Within DFT-PBE, PbRuO3 [#74] is found to have a total magnetic moment per atom of 0.24 μB/atom.
VSi3C4 [#156] (lattice fixed to that of ZrSi3C4) was studied in DFT (LDA), where its total magnetic moment per atom equals 0.08 μB/atom.
Within DFT-PBE, Sr2ZrRuO6 [I4/m] (-1% uniaxial strain along [001]) is found to have a total magnetic moment per atom of 0.20 μB/atom.
Mn2Te3 [#148] was studied in DFT-HSE06, where its total magnetic moment per atom equals 0.00 μB/atom.
Within optB88-vdW, Na2CuO2 [#71] is found to have a total magnetic moment per atom of 0.19 μB/atom.
Within DFT-PBEsol, Fe4SnGe7 [#38] (+2% biaxial strain in (100), no Poisson relaxation) is found to have a total magnetic moment per atom of 0.42 μB/atom.
Within DFT-PBEsol, B2 FeCo [Pm-3m] is found to have a total magnetic moment per atom of 2.24 μB/atom. In experiments on FeCo (Pm-3m), the saturation moment per atom is 2.5 μB (ordered CsCl type, 298 K, atomically ordered, approximate value).
Fe2CoNi [P4/mmm] was studied in r2SCAN+rVV10, where its total magnetic moment per atom equals 1.97 μB/atom.